DFT results

compound  symmetry  method  remark  result
tetragonal CuGaSi$_2$  I4/mmm  r²SCAN  -  formation energy 0.17 eV/atom
tetragonal Ge$_2$Mn$_2$Na  I4/mmm  r²SCAN  -  calculated band gap 0.00 eV
tetragonal AgCu$_5$P$_2$  P4/nmm  r2SCAN+rVV10  -  formation energy -0.05 eV/atom
Li27Mg6Mn5N22  P1  r2SCANh  the magnetic order is undecided  largest atomic moment 1.58 μB; lead of parallel spins over the best other order 2 meV per magnetic atom